According to r²SCAN, LuAsO3 [Pnma] has a volume of 13 Å³/atom.
According to r²SCAN, Sr2Pb2Ti3O10 [Fmm2] has a volume of 13 Å³/atom.
At the r²SCAN level, BaSc6Ir6Al2Sb2 [P-4m2] shows a volume of 20 Å³/atom.
According to r²SCAN, Ca2HfGeO6 [P2_1/c] has a volume of 12 Å³/atom.
According to r2SCAN+rVV10, Ca4PBr5 [C2/m] has a volume of 30 Å³/atom.
According to r²SCAN, Os2Ir7B [P-6m2] has a volume of 13 Å³/atom.
According to r²SCAN, V2Fe [I4/mmm] has a volume of 13 Å³/atom.
According to r2SCAN+rVV10, NbVO5 [Pmn2_1] has a volume of 13 Å³/atom.